Simulation summary

Task: estimate the r2SCAN with semicore states result for a Zn atom (bonded to 4 O at 1.89 to 2.10 Å) in amorphous InGaZnO4 of low density (5.24 g/cm³) (defect-free, quenched sample 1) (remark: such values missed their lab check; a learned potential made the glass).
Answer: ⁶⁷Zn NQCC (C_Q) -27.8 MHz

Q: What does RPBE//r2SCAN+rVV10 give for the reaction O-GaMe2* → O-Ga(CH2)* + CH4 (hydrogen transfer between ligands; following O-H* + GaMe3 → O-GaMe2* + CH4; the grafted Ga is bonded to one O and one OH of the surface) on hydroxylated α-cristobalite SiO2(101) with 4.9 single silanols per nm² (surface supercell of 1.63 nm²) (remark: not checked against measurements; a lower path may exist; other bonds change too)?
A: The reverse activation barrier measured from the adsorbed final state is 4.06 eV.

Task: estimate the r2SCAN on HSE06 geometries result for V_O–V_O in monoclinic hafnium(IV) oxide (charge +1, spin 1/2, on the O site with 4 Hf at a mean 2.20 Å and the O site with 3 Hf at a mean 2.08 Å, about C1 symmetry, nucleus: Hf with 6 O at 2.04 to 2.22 Å, 6.28 Å from the atom with the most spin) (remark: hardly checked against measurements for such a metal; the orbital term is left out, and may be large; the isotropic part lacks core polarization).
Answer: A_iso(¹⁷⁷Hf) 52.7 MHz and ¹⁷⁷Hf dipolar HFC A_dip (A∥ = A_iso + 2A_dip) 4.88 MHz

Task: estimate the r2SCAN ΔSCF on r2SCAN+rVV10 geometries result for a C atom (bonded to 3 H and Si; one of 2 alike) of intact adsorbed SiMe2Cl2 on O(2×2)/Ru(0001) surface with hcp-site O at 1/4 ML coverage (0.99 nm⁻² coverage) (remark: its lab check passed, but had no case like this; at best metastable, as a reacted form is lower).
Answer: binding energy of the C 1s photoemission line (zero at the Fermi level, calibrated using one measured line) 284.40 eV